DFT results

## MoNb3Ru2, film, in (010) orientation,, ≈13-Å-thick layer, film plane {110} in the underlying cubic frame
DFT (LDA) results
calculated band gap: 0.00 eV

## Cl2CsKO8 (R-3m)
DFT-PBEsol results
bulk modulus B: 15 GPa